Calculated properties

[r2SCAN] Ca3Zn2Si4 in C2/m: mean interband ε2 from 800 to 2500 nm = 16
[r2SCAN+rVV10] K2PbGeBr6 in R3: nearest neighbours (Ge–Br) = 2.79 Å, nearest neighbours (Pb–Br) = 2.98 Å, nearest neighbours (K–Br) = 3.24 Å
[r2SCAN+rVV10] Ca6YSe8 in Fm-3m: calculated band gap = 0.00 eV
[r2SCAN+U] Na3Cr3TiO8 in No. 166: net magnetic moment = 0.00 μB per atom